Simulation summary

Within HSE06, CdGe2O5 [No. 2] is found to have a calculated Eg^dir of 3.76 eV, a volumetric mass density of 6.19 g cm⁻³ and an energy above the convex hull of competing phases of 12 meV per atom. CoCu2O3 [No. 59] was studied in r2SCAN+U, where its volumetric mass density equals 6.38 g cm⁻³ and its energy above the convex hull of competing phases equals 38 meV per atom. Na3Co2O5 [C2/m] was studied in HSE06, where its electronic band gap at the HSE06 level equals 2.44 eV. Within r2SCAN+rVV10, As3RbZn4 [No. 194] is found to have a bulk modulus of 51 GPa.